Cs2HF (space group R-3m), -1.2% [0001] uniaxial strain; LDA (remark: doubtful; without LO-TO splitting); highest zone-center phonon frequency 636 cm⁻¹